Calculated properties

| Formula | System | Functional | Remark | Result |
|---|---|---|---|---|
| layer-ordered wurtzite AlN with dopants filling adjoining basal planes in succession (Mg on 12.5% and Hf on 12.5% of all cation sites) | Al36Mg6Hf6N48 supercell, zero stress | PBEsol | the same calculation in HSE06 missed its lab check | calculated band gap E_g (counting any defect levels) 2.22 eV |
| AlN with the flat-layer hexagonal structure, held unbuckled | +2% biaxial strain relative to the wurtzite phase's (0001) plane | HSE06 on r²SCAN+rVV10 geometries | this method missed its lab check | calculated band gap E_g 4.93 eV |
| Sc:Hf0.5Zr0.5O2, monoclinic P21/c, with Sc on 6.25% of cation sites, compensating V_O on 1.56% and uncompensated V_O on 1.56% of O sites | zero external stress, random alloy modelled by one Hf15Zr15Sc2O62 SQS | r²SCAN+rVV10 | not checked against measurements | calculated band gap E_g (counting any defect levels) 1.65 eV |
| Sb-doped, O-deficient tetragonal ZrO2 (P42/nmc) with Sb on 18.8% of cation sites and compensating vacancies on 4.69% of O sites | zero external stress, random alloy modelled by one Zr26Sb6O61 SQS | HSE06 | not checked against measurements; the tetragonal cell is distorted, and is tetragonal only on average | calculated band gap E_g (counting any defect levels) 4.07 eV |
| polar orthorhombic (space group No. 29) ZrO2 co-substituted with Y (6.25% of cation sites) and Gd (6.25% of cation sites) plus compensating O-site vacancies (3.12% of O sites) | zero external stress, random alloy modelled by one Zr28Y2Gd2O62 SQS | HSE06 on r²SCAN+rVV10 geometries | not checked against measurements; a more distorted form of the stress-free polar phase is lower; 4f levels left out | calculated band gap E_g (counting any defect levels) 4.99 eV |
| Sc-doped polar orthorhombic HfO2 (Pca2₁) with Sc on 6.25% of cation sites and charge-compensating vacancies on 1.56% of O sites | (001) layer biaxially strained by -3%, one Hf30Sc2O63 quasirandom cell, no configurational averaging | HSE06 on r²SCAN+rVV10 geometries | not checked against measurements | calculated band gap E_g (counting any defect levels) 4.98 eV |
| wurtzite GaN co-doped with Zn (16.7% of cation sites) and Si (16.7% of cation sites) | (0001) layer biaxially strained by -2%, one Ga32Zn8Si8N48 quasirandom cell, no configurational averaging | r²SCAN+rVV10 | the same calculation in HSE06 missed its lab check | calculated band gap E_g (counting any defect levels) 1.75 eV |
| wurtzite AlN co-doped with Li (12.5% of cation sites) and P (12.5% of cation sites) | zero external stress, random alloy modelled by one Al36Li6P6N48 SQS | HSE06 | this method missed its lab check | calculated band gap E_g (counting any defect levels) 1.91 eV |
| Al/Ta co-substituted Pca2₁ ZrO2 (Al on 6.25% of cation sites, Ta on 6.25% of cation sites) | σ = 0, Zr28Al2Ta2O64 SQS (one configuration), lowest path found for P reversal of 32 f.u., no constraint on the path | HSE06 on r²SCAN+rVV10 geometries | the saddle is unconfirmed | calculated band gap E_g (at the transition state) 5.45 eV |
| wurtzite GaN:Ge with 12.5% cation-site substitution and 4.17% of cation sites vacant for charge compensation | σ = 0, Ga40Ge6N48 SQS (one configuration), lowest path found for P reversal of 48 f.u., no constraint on the path | HSE06 on r²SCAN+rVV10 geometries | - | calculated band gap E_g (at the transition state) 2.16 eV |
| tetragonal (P42/nmc) HfO2 with N on 1.56% of the anion sites and F on 1.56% of the anion sites | Hf32O62NF supercell, zero stress | PBEsol | not checked against measurements; the tetragonal cell is distorted, and is tetragonal only on average; the atoms moved further after the cell was relaxed, which leaves some stress | calculated band gap E_g (counting any defect levels) 4.11 eV |
| nonpolar orthorhombic Pbcn HfO2 co-doped with 3.12 cat.% Y and 3.12 cat.% Sc and charge-compensated by vacancies on 1.56% of the oxygen sites | zero external stress, random alloy modelled by one Hf30YScO63 SQS | PBEsol | not checked against measurements | calculated band gap E_g (counting any defect levels) 3.96 eV |
| Mg:ZrO2 in the antipolar Pbca phase, 3.12 cation% Mg, with compensating V_O on 1.56% of O sites | coherent with the (111) plane of the polar phase at -2% biaxial strain, in its own most stable orientation, one SQS supercell (Zr31MgO63) | LDA | not checked against measurements | calculated band gap E_g (counting any defect levels) 3.68 eV |
| a 5-layer stack of WSe2 in AbA BaB AbA BaB AbA stacking | sites lettered from the bottom, anions in capitals | rev-vdW-DF2 | not checked against measurements | calculated band gap E_g 1.03 eV |
| layered hexagonal AlN doped with 16.7 cat% B, held flat | in-plane cell vectors of the wurtzite phase's (0001) plane scaled by +2% biaxial strain, one special quasi-random Al40B8N48 cell | HSE06 on r²SCAN+rVV10 geometries | this method missed its lab check | calculated band gap E_g (counting any defect levels) 4.65 eV |
| wurtzite GaN with Sc on 16.7% of the cation sites | (0001) film at +1% biaxial strain, one quasi-random Ga40Sc8N48 cell, uniform polarization reversal through the layered hexagonal structure | HSE06 on r²SCAN+rVV10 geometries | - | calculated band gap E_g (at the transition state) 3.09 eV |
| SnS-type SnSe monolayer | biaxial strain ε = +1%, relaxation started from a polar configuration | HSE06 on r²SCAN+rVV10 geometries | not checked against measurements | calculated band gap E_g 1.74 eV |
| P42/nmc tetragonal ZrO2 containing 12.5% titanium on the metal sites | coherent with the (111) plane of the polar phase at +2% biaxial strain, in its own most stable orientation, one SQS supercell (Zr28Ti4O64) | HSE06 on r²SCAN+rVV10 geometries | not checked against measurements; the tetragonal cell is distorted, and is tetragonal only on average | calculated band gap E_g (counting any defect levels) 4.84 eV |
| La-doped polar orthorhombic Hf0.5Zr0.5O2 (Pca2₁) with La on 6.25% of cation sites and charge-compensating vacancies on 1.56% of O sites | (111) layer biaxially strained by -1%, one Hf15Zr15La2O63 quasirandom cell, no configurational averaging | r²SCAN+rVV10 | not checked against measurements | calculated band gap E_g (counting any defect levels) 3.95 eV |
| KNbO3 (perovskite) | pseudomorphic (001) layer, equibiaxial strain 0%, crystal symmetry R3m | HSE06 on r²SCAN+rVV10 geometries | not checked against measurements | calculated band gap E_g 3.57 eV |
| RP-structured Ca2HfO4 | (001) film under 0% biaxial strain, Pbca | HSE06 on r²SCAN+rVV10 geometries | not checked against measurements | calculated band gap E_g 6.09 eV |
| Ruddlesden-Popper phase Sr2TiO4 with 1 Hf substituted for Ti in a cell of 4 formula units | fully optimized at 0 GPa, P4/m space group | DD-PBE0 on r²SCAN+rVV10 geometries | not checked against measurements | calculated band gap E_g 3.91 eV |
| gadolinium-doped TiO2 anatase with interstitial hydrogen (1 Gd in place of Ti and 1 H_int in 8 formula units) | lowest-energy configuration found, zero stress, space group P1 | HSE06 on r²SCAN+rVV10 geometries | not checked against measurements; 4f levels left out | calculated band gap E_g 3.89 eV |
| Hf0.5Zr0.5O2 with the monoclinic P21/c structure and 12.5% cationic substitution by Ce | coherent with the (001) plane of the polar phase at 0% biaxial strain, in its own most stable orientation, one SQS supercell (Hf14Zr14Ce4O64) | HSE06 on r²SCAN+rVV10 geometries | not checked against measurements | calculated band gap E_g (counting any defect levels) 4.06 eV |
| polar orthorhombic (Pca21) ZrO2 with Ge on 6.25% of the cation sites | (111) film at -2% biaxial strain, one quasi-random Zr30Ge2O64 cell, uniform polarization reversal with oxygen crossing the cation planes, through Pbcm | HSE06 on r²SCAN+rVV10 geometries | - | calculated band gap E_g (at the transition state) 5.24 eV |
| Si-doped antipolar orthorhombic Pbca HfO2 with 6.25% of the cation sites occupied by Si | coherent with the (111) plane of the polar phase at -1% biaxial strain, in its own most stable orientation, one SQS supercell (Hf30Si2O64) | HSE06 on r²SCAN+rVV10 geometries | not checked against measurements | calculated band gap E_g (counting any defect levels) 5.56 eV |
| tetragonal (P42/nmc) ZrO2 doped with Ge on 6.25% of the cation sites, plus uncompensated vacancies on 1.56% of the O sites | zero external stress, random alloy modelled by one Zr30Ge2O63 SQS | HSE06 on r²SCAN+rVV10 geometries | not checked against measurements | calculated band gap E_g (counting any defect levels) 3.95 eV |
| Gd-doped, O-deficient tetragonal Hf0.5Zr0.5O2 (P42/nmc) with Gd on 6.25% of cation sites and compensating vacancies on 1.56% of O sites | coherent with the (111) plane of the polar phase at -3% biaxial strain, in its own most stable orientation, one SQS supercell (Hf15Zr15Gd2O63) | LDA | not checked against measurements; the tetragonal cell is distorted, and is tetragonal only on average; 4f levels left out | calculated band gap E_g (counting any defect levels) 4.04 eV |
| monoclinic (P21/c) Hf0.25Zr0.75O2 with Ge on 3.12% of the cation sites | stress-free, one quasi-random Zr24Hf7GeO64 cell | HSE06 | not checked against measurements | calculated band gap E_g (counting any defect levels) 5.31 eV |
| polar orthorhombic (Pca21) ZrO2 with Al on 6.25% of the cation sites and compensating vacancies on 1.56% of the O sites | (001) film at 0% biaxial strain, one quasi-random Zr30Al2O63 cell, uniform polarization reversal with oxygen crossing the cation planes, through Pbcm | HSE06 on r²SCAN+rVV10 geometries | - | calculated band gap E_g (at the transition state) 4.88 eV |
| anatase TiO2 supercell of 16 formula units with 1 Al and 1 V substituting for Ti | lowest-energy configuration found, zero stress, space group P1 | PBEsol | not checked against measurements | calculated band gap E_g 1.87 eV |
| Ba-doped, O-deficient tetragonal ZrO2 (P42/nmc) with Ba on 6.25% of cation sites and compensating vacancies on 3.12% of O sites | coherent with the (001) plane of the polar phase at 0% biaxial strain, in its own most stable orientation, one SQS supercell (Zr30Ba2O62) | HSE06 on r²SCAN+rVV10 geometries | not checked against measurements; the tetragonal cell is distorted, and is tetragonal only on average | calculated band gap E_g (counting any defect levels) 5.17 eV |